Calculated properties

Formula	Space group	Case	Method	Result
ScHO2	Cmc21	at a pressure of 2 GPa	r²SCAN+D3(BJ)	longest distance from Sc to its first shell of neighbours 2.150 Å; change in volume -2.316 %
YScSi2O7	C2	+0.75% biaxial strain in the (001) plane	PBE	longest distance from Sc to its first shell of neighbours 2.161 Å; strain normal to the (001) plane -0.777 %
ordered Sc0.75Al0.25N	Cmmm	+2% [001] uniaxial strain	LDA	longest distance from Sc to its first shell of neighbours 2.240 Å; mean transverse strain -0.409 %
GeSc2Se2Te2	Imm2	-	PBEsol	longest distance from Sc to its first shell of neighbours 2.911 Å
ScVAs2Br2	Pm	+0.5% [010] uniaxial strain	PBE+D3(BJ)	longest distance from Sc to its first shell of neighbours 2.702 Å
GdScO3	Pnma	-3% [100] uniaxial strain	PBE	longest distance from Sc to its first shell of neighbours 2.159 Å; mean transverse strain 1.017 %
ScIn2GaN4	Cm	at a pressure of 7.5 GPa	PBEsol	longest distance from Sc to its first shell of neighbours 2.102 Å; change in volume -4.502 %
LuScTa2O8	P2	(001) in-plane biaxial strain of -1.5%	PBEsol	longest distance from Sc to its first shell of neighbours 2.154 Å; strain normal to the (001) plane 1.156 %
ScTiN2	Pmmn	-2% [010] uniaxial strain	PBE	longest distance from Sc to its first shell of neighbours 2.259 Å; mean transverse strain 0.394 %
YSc2In2N5	Imm2	(001) in-plane biaxial strain of +1%	r2SCAN	longest distance from Sc to its first shell of neighbours 2.364 Å; strain normal to the (001) plane -0.521 %
YSc6AlN8	C2/m	+1.6% [001] uniaxial strain	PBE	longest distance from Sc to its first shell of neighbours 2.355 Å; mean transverse strain -0.403 %